Calculated properties

HSE06 gives monoclinic CeTaO4 (space group P21/c) a largest unsigned sphere-projected magnetic moment among cerium sites of 0.94 Bohr magnetons.
r²SCAN+U gives K2CoCr4O14·2H2O (space group #2) a shear modulus of 11.6 GPa, a Young modulus of 30.4 GPa, a Poisson ratio (ν) of 0.31, a D_calc of 2.78 g/cm3, a K of 25.7 GPa and a universal elastic anisotropy index of 2.4.